First-principles data

| crystal | symmetry | case | theory | result |
|---|---|---|---|---|
| Ge5Te6 | R-3, No. 148 | temperature: 300 | Boltzmann equation in r2SCAN | mean width of the phonons, as a share of their frequency, in r2SCAN at 300 K 9.6 % |
| cryolite-type CrF6Na3 | - | - | Boltzmann equation in r2SCAN | mean width of the phonons, as a share of their frequency, in r2SCAN at 300 K 9.5 % |
| AgAsMg | Pnma, No. 62 | - | Boltzmann equation in r2SCAN | mean width of the phonons, as a share of their frequency, in r2SCAN at 300 K 11.8 % |
| C2O6Ti | P2_1/c, No. 14 | - | Boltzmann equation in r2SCAN | mean width of the phonons, as a share of their frequency, in r2SCAN at 300 K 8.5 % |
| Sc2SiTe | R-3m, No. 166 | - | Boltzmann equation in r2SCAN | mean width of the phonons, as a share of their frequency, in r2SCAN at 300 K 0.8 % |
| InNaO12P2STi | Cc, No. 9 | - | Boltzmann equation in r2SCAN | mean width of the phonons, as a share of their frequency, in r2SCAN at 300 K 22.3 % |
| Bi2Cs2Pd | Cmcm, No. 63 | - | Boltzmann equation in r2SCAN | mean width of the phonons, as a share of their frequency, in r2SCAN at 300 K 13.4 % |
| Sc2SeSi | Cmcm, No. 63 | - | Boltzmann equation in r2SCAN | mean width of the phonons, as a share of their frequency, in r2SCAN at 300 K 0.6 % |
| Cu4GeS4 | P2_1/c, No. 14 | - | Boltzmann equation in r2SCAN | mean width of the phonons, as a share of their frequency, in r2SCAN at 300 K 8.0 % |
| Ag2O4SiZn | Pc, No. 7 | - | Boltzmann equation in r2SCAN | mean width of the phonons, as a share of their frequency, in r2SCAN at 300 K 8.5 % |
| two-layer pseudowollastonite (CaSiO3) | C2/c | - | Boltzmann equation in r2SCAN | mean width of the phonons, as a share of their frequency, in r2SCAN at 300 K 8.5 % |
| Lu2TeO6 | P42/mnm | - | Boltzmann equation in r2SCAN | mean width of the phonons, as a share of their frequency, in r2SCAN at 300 K 1.3 %; mean lattice thermal conductivity at 300 K by the Boltzmann equation in r2SCAN 14.07 W/(m K) |
| F8Li2Ni3 | P4_332, No. 212 | temperature: 300 | Boltzmann equation in r2SCAN | mean width of the phonons, as a share of their frequency, in r2SCAN at 300 K 1.6 %; share of the lattice thermal conductivity that is tunnelling between modes at 300 K by the Boltzmann equation in r2SCAN 10.34 % |
| BaAg2SiSe4 | I222 | temperature: 300 | Boltzmann equation in r2SCAN | mean width of the phonons, as a share of their frequency, in r2SCAN at 300 K 11.7 % |